Simulation summary

Formula & Space group & Method & Result \\
\hline
Rb4NaCu3F12 & I4/mmm & DFT (r2SCAN) & mean atoms-in-molecules (AIM) basin volume for Rb 22.1 Å3; mean atoms-in-molecules (AIM) basin volume for Na 7.7 Å3; mean atoms-in-molecules (AIM) basin volume for Cu 8.2 Å3; mean atoms-in-molecules (AIM) basin volume for F 13.5 Å3 \\
CuAg$_2$Te$_2$S$_6$ & C2/m & DFT (r2SCAN) & mean atoms-in-molecules (AIM) basin volume for Ag 18.4 Å3; mean atoms-in-molecules (AIM) basin volume for Cu 12.2 Å3; mean atoms-in-molecules (AIM) basin volume for Te 20.0 Å3; mean atoms-in-molecules (AIM) basin volume for S 24.4 Å3 \\
B1 calcium monotelluride & - & r2SCAN+rVV10 & mean atoms-in-molecules (AIM) basin volume for Ca 14.8 Å3; mean atoms-in-molecules (AIM) basin volume for Te 49.2 Å3 \\
GaNb$_6$Sb & Pm$\bar{3}$ & DFT (r2SCAN) & mean atoms-in-molecules (AIM) basin volume for Nb 17.0 Å3; mean atoms-in-molecules (AIM) basin volume for Ga 18.1 Å3; mean atoms-in-molecules (AIM) basin volume for Sb 22.7 Å3 \\
RuLa$_4$N & C2/m & r2SCAN+rVV10 & mean atoms-in-molecules (AIM) basin volume for La 31.9 Å3; mean atoms-in-molecules (AIM) basin volume for Ru 31.3 Å3; mean atoms-in-molecules (AIM) basin volume for N 15.9 Å3 \\
Cu$_3$AsSe$_4$ & Pmn2$_1$ & DFT (r2SCAN) & mean atoms-in-molecules (AIM) basin volume for Cu 14.9 Å3; mean atoms-in-molecules (AIM) basin volume for As 19.4 Å3; mean atoms-in-molecules (AIM) basin volume for Se 26.6 Å3 \\
PtPdV$_2$ & P4/mmm & DFT (r2SCAN) & mean atoms-in-molecules (AIM) basin volume for V 10.3 Å3; mean atoms-in-molecules (AIM) basin volume for Pd 16.6 Å3; mean atoms-in-molecules (AIM) basin volume for Pt 19.7 Å3 \\
BaRu3Sn6 & Cmcm & DFT (r2SCAN) & mean atoms-in-molecules (AIM) basin volume for Ba 28.8 Å3; mean atoms-in-molecules (AIM) basin volume for Ru 19.5 Å3; mean atoms-in-molecules (AIM) basin volume for Sn 25.4 Å3 \\
OsICl6 & C2/m & r2SCAN+rVV10 & mean atoms-in-molecules (AIM) basin volume for Os 13.1 Å3; mean atoms-in-molecules (AIM) basin volume for I 40.2 Å3; mean atoms-in-molecules (AIM) basin volume for Cl 28.2 Å3 \\
GaPdSr & Pnma & DFT (r2SCAN) & mean atoms-in-molecules (AIM) basin volume for Sr 19.0 Å3; mean atoms-in-molecules (AIM) basin volume for Pd 26.6 Å3; mean atoms-in-molecules (AIM) basin volume for Ga 21.3 Å3 \\
Al$_8$Sr & I4/mmm & DFT (r2SCAN) & mean atoms-in-molecules (AIM) basin volume for Sr 17.8 Å3; mean atoms-in-molecules (AIM) basin volume for Al 19.3 Å3 \\
Co$_5$Fe & P$\bar{1}$ & DFT (r2SCAN) & mean atoms-in-molecules (AIM) basin volume for Fe 10.7 Å3; mean atoms-in-molecules (AIM) basin volume for Co 11.2 Å3 \\
AlBr$_3$·6H$_2$O & R$\bar{3}$c & r2SCAN+rVV10 & mean atoms-in-molecules (AIM) basin volume for Al 3.1 Å3; mean atoms-in-molecules (AIM) basin volume for O 17.3 Å3; mean atoms-in-molecules (AIM) basin volume for H 2.0 Å3; mean atoms-in-molecules (AIM) basin volume for Br 42.0 Å3 \\
SnTiHfC & P$\bar{3}$m1 & DFT (r2SCAN) & mean atoms-in-molecules (AIM) basin volume for Hf 13.6 Å3; mean atoms-in-molecules (AIM) basin volume for Ti 10.1 Å3; mean atoms-in-molecules (AIM) basin volume for Sn 26.7 Å3; mean atoms-in-molecules (AIM) basin volume for C 14.1 Å3 \\
ZrAc$_2$N$_2$S$_2$ & I4/mmm & DFT (r2SCAN) & mean atoms-in-molecules (AIM) basin volume for Ac 22.7 Å3; mean atoms-in-molecules (AIM) basin volume for Zr 10.8 Å3; mean atoms-in-molecules (AIM) basin volume for N 14.7 Å3; mean atoms-in-molecules (AIM) basin volume for S 28.8 Å3 \\
EuNaB$_{12}$ & Fm$\bar{3}$m & DFT (r2SCAN) & mean atoms-in-molecules (AIM) basin volume for Na 8.9 Å3; mean atoms-in-molecules (AIM) basin volume for Eu 17.6 Å3; mean atoms-in-molecules (AIM) basin volume for B 9.7 Å3 \\
In$_7$Sr & Fm$\bar{3}$m & DFT (r2SCAN) & mean atoms-in-molecules (AIM) basin volume for Sr 19.2 Å3; mean atoms-in-molecules (AIM) basin volume for In 28.6 Å3 \\
Ni$_2$CuCaBa$_2$F$_{14}$ & C2/c & r2SCAN+U & mean atoms-in-molecules (AIM) basin volume for Ba 23.2 Å3; mean atoms-in-molecules (AIM) basin volume for Ca 11.2 Å3; mean atoms-in-molecules (AIM) basin volume for Cu 9.0 Å3; mean atoms-in-molecules (AIM) basin volume for Ni 7.0 Å3; mean atoms-in-molecules (AIM) basin volume for F 13.1 Å3 \\
Y$_7$LuO$_{12}$ & I2$_1$2$_1$2$_1$ & DFT (r2SCAN) & mean atoms-in-molecules (AIM) basin volume for Lu 12.5 Å3; mean atoms-in-molecules (AIM) basin volume for Y 12.9 Å3; mean atoms-in-molecules (AIM) basin volume for O 16.1 Å3 \\
Li2CrTiO4 & Pnma & r2SCAN+U & mean atoms-in-molecules (AIM) basin volume for Li 3.0 Å3; mean atoms-in-molecules (AIM) basin volume for Cr 7.6 Å3; mean atoms-in-molecules (AIM) basin volume for Ti 7.8 Å3; mean atoms-in-molecules (AIM) basin volume for O 12.8 Å3 \\
Os$_2$Mg$_4$LiH$_{13}$ & P6$_3$/mmc & DFT (r2SCAN) & mean atoms-in-molecules (AIM) basin volume for Li 3.8 Å3; mean atoms-in-molecules (AIM) basin volume for Mg 5.7 Å3; mean atoms-in-molecules (AIM) basin volume for Os 20.4 Å3; mean atoms-in-molecules (AIM) basin volume for H 8.3 Å3 \\
LaPtSi & P213 & DFT (r2SCAN) & mean atoms-in-molecules (AIM) basin volume for La 22.7 Å3; mean atoms-in-molecules (AIM) basin volume for Pt 29.4 Å3; mean atoms-in-molecules (AIM) basin volume for Si 15.2 Å3 \\
CrNH$_3$F$_3$ & Aem2 & r2SCAN+U+rVV10 & mean atoms-in-molecules (AIM) basin volume for Cr 7.6 Å3; mean atoms-in-molecules (AIM) basin volume for N 13.9 Å3; mean atoms-in-molecules (AIM) basin volume for H 2.7 Å3; mean atoms-in-molecules (AIM) basin volume for F 14.0 Å3 \\
YRu2Al10 & Cmcm & DFT (r2SCAN) & mean atoms-in-molecules (AIM) basin volume for Y 15.7 Å3; mean atoms-in-molecules (AIM) basin volume for Ru 37.8 Å3; mean atoms-in-molecules (AIM) basin volume for Al 11.8 Å3 \\
ThCuIn & F-43m & DFT (r2SCAN) & mean atoms-in-molecules (AIM) basin volume for Th 25.5 Å3; mean atoms-in-molecules (AIM) basin volume for Cu 19.9 Å3; mean atoms-in-molecules (AIM) basin volume for In 28.3 Å3 \\
SnKPS$_4$ & P2$_1$/c & DFT (r2SCAN) & mean atoms-in-molecules (AIM) basin volume for K 22.8 Å3; mean atoms-in-molecules (AIM) basin volume for Sn 25.0 Å3; mean atoms-in-molecules (AIM) basin volume for P 9.9 Å3; mean atoms-in-molecules (AIM) basin volume for S 32.2 Å3 \\
La2PdPt6B & R-3m & DFT (r2SCAN) & mean atoms-in-molecules (AIM) basin volume for La 20.5 Å3; mean atoms-in-molecules (AIM) basin volume for Pd 17.9 Å3; mean atoms-in-molecules (AIM) basin volume for Pt 20.6 Å3; mean atoms-in-molecules (AIM) basin volume for B 5.2 Å3 \\
Pd$_8$Fe$_2$Cr & C2/m & DFT (r2SCAN) & mean atoms-in-molecules (AIM) basin volume for Cr 10.9 Å3; mean atoms-in-molecules (AIM) basin volume for Fe 10.6 Å3; mean atoms-in-molecules (AIM) basin volume for Pd 16.0 Å3 \\
AlRhCoZr & F$\bar{4}$3m & DFT (r2SCAN) & mean atoms-in-molecules (AIM) basin volume for Zr 12.5 Å3; mean atoms-in-molecules (AIM) basin volume for Co 15.9 Å3; mean atoms-in-molecules (AIM) basin volume for Rh 22.8 Å3; mean atoms-in-molecules (AIM) basin volume for Al 8.6 Å3 \\
RhCoYGe$_2$ & I$\bar{4}$m2 & DFT (r2SCAN) & mean atoms-in-molecules (AIM) basin volume for Y 15.4 Å3; mean atoms-in-molecules (AIM) basin volume for Co 13.9 Å3; mean atoms-in-molecules (AIM) basin volume for Rh 19.2 Å3; mean atoms-in-molecules (AIM) basin volume for Ge 17.8 Å3 \\
Bi$_3$Y$_6$SbSe$_2$ & C2/m & r2SCAN+rVV10 & mean atoms-in-molecules (AIM) basin volume for Y 16.9 Å3; mean atoms-in-molecules (AIM) basin volume for Bi 42.6 Å3; mean atoms-in-molecules (AIM) basin volume for Sb 41.7 Å3; mean atoms-in-molecules (AIM) basin volume for Se 34.4 Å3 \\
BaPt2B & Ima2 & DFT (r2SCAN) & mean atoms-in-molecules (AIM) basin volume for Ba 26.0 Å3; mean atoms-in-molecules (AIM) basin volume for Pt 24.7 Å3; mean atoms-in-molecules (AIM) basin volume for B 8.6 Å3 \\